DFT results

When substitutional carbon on the nitrogen site in Y5N (R-3m, No. 166) (1 in 4) is calculated with MACE-MPA-0 (machine-learned potential), the ΔE_sub is 2.20 eV.

When substitutional germanium on the silicon site (site 2 of 4) in Pd3NiSi4 (Pm, No. 6) (1 in 16) is calculated with LDA (remark: doubtful: it includes the strain energy of another functional's geometry), the ΔE_sub is 0.36 eV.

When Fe substituting for Sb (site 2 of 3) in hexagonal Sb2Te (P-3m1) (1 in 24) is calculated with N12 (remark: doubtful: it includes the strain energy of another functional's geometry), the ΔE_sub is 1.06 eV.

When substitutional phosphorus on the sulfur site (site 1 of 3) in TiPt4S3Se7 (P3m1, No. 156) (1 in 9) is calculated with HSE06+D3(BJ), the ΔE_sub is 0.45 eV.

When Ge substituting for Ga in AgZnGa (P3m1) (1 in 9) is calculated with r2SCAN (remark: doubtful), the ΔE_sub is 0.47 eV.

We ran HSE06 on substitutional lithium on the tungsten site in ω-tungsten diboride (1 in 16) (remark: doubtful: it includes the strain energy of another functional's geometry) and found that its ΔE_sub is 0.54 eV.

We ran AM05 on substitutional phosphorus on the selenium site (site 3 of 3) in Cd2Hg3Se3Te2 (Cm, No. 8) (1 in 9) (remark: doubtful: it includes the strain energy of another functional's geometry) and found that its ΔE_sub is 1.23 eV.

We ran HSE06 on substitutional lead on the tin site in ordered Sn0.2Si0.8 (Imm2, No. 44) (1 in 10) and found that its ΔE_sub is 0.69 eV.